Simulation summary

## Pt3CaO6 (Cmmm), temperature: 300, mass of: Pt, mass: 75.0
Boltzmann equation in r2SCAN, with Pt's mass set to 75 results
coherence fraction κ_C/(κ_P + κ_C) at room temperature from r2SCAN BTE calculations with one element's mass modified: 0.55 %
four-phonon scattering fraction for heat-carrying modes at room temperature from the Boltzmann transport equation with r2SCAN and an altered atomic mass for one element: 4.6 %
κ-weighted median phonon MFP at room temperature with mass substitution on one element (Boltzmann transport, r2SCAN meta-GGA): 158.8 nm
κ_ph,a (300 K, r2SCAN BTE, modified mass for one atomic species): 42.10 W/(m K)
κ_L along b at room temperature (r2SCAN, phonon BTE, modified mass for one element): 38.02 W/(m K)
κ_L along c at room temperature (r2SCAN BTE, mass of one atomic species changed): 52.25 W/(m K)

## VThO4Br (Cmcm), start: r²SCAN
G₀W₀@r2SCAN results
G0W0-corrected r2SCAN minimum direct band gap: 4.07 eV
E_g,dir − E_g (G0W0 on r2SCAN): 0.01 eV